When an O atom (in CHO2; bonded to C, and to 2 Y of the surface) of reacted HCOOH (split into CHO2 (on Y) and H (on O)) on fluorinated bixbyite Y$_2$O$_3$(111) surface (3.1 bridging F/nm²) (surface concentration Γ = 0.52 nm⁻²) is calculated with r2SCAN ΔSCF on r2SCAN+rVV10 geometries (remark: its lab check passed, but had no case like this; other products may be lower), the O 1s BE (vs. E$_{vac}$ of the adsorbate-free surface, one-point calibration to experiment) is 536.91 eV, the E$_B$(O 1s) − E$_B$(substrate O 1s) is 2.94 eV, the O 1s BE shift from the substrate line (initial-state part only) is 1.71 eV and the final-state relaxation term in BE(O 1s) − BE(substrate O 1s) is 1.23 eV.
When the $\mathrm{Cu_{i}}$–$\mathrm{Mg_{Si}}$ complex in α-quartz O$_2$Si (charge state +2, total spin 3/2, approximate point group C1) is calculated with PBEsol on HSE06 geometries, the total net spin on copper atoms is 0.64 electrons, the total net spin on magnesium atoms is 0.00 electrons, the total net spin on oxygen atoms is 2.38 electrons and the total net spin on silicon atoms is -0.02 electrons.